Simulation summary

Task: estimate the LAK ΔSCF on r2SCAN geometries result for the O atom (of those within 4 Å) whose 1s level changes most at an O vacancy holding two H (charge 0) in low-density amorphous InGaZnO4 (5.53 g/cm³) (remark: not checked against measurements; a learned potential made the glass; some sites aren't minima in HSE06; some sites include a lasting rearrangement of the glass).
Answer: mean shift in O 1s core-electron binding energy (ΔCEBE) across 8 sites, measured from the oxygen average in the defect-free film -0.35 eV, XPS binding-energy shift of O 1s from the oxygen average in the defect-free film (lowest value among 8 sites) -0.94 eV, maximum ΔEB(O 1s) over 8 sites, referenced to the mean for O in the defect-free film 0.12 eV and 1σ scatter in ΔEB(O 1s) over 8 sites 0.31 eV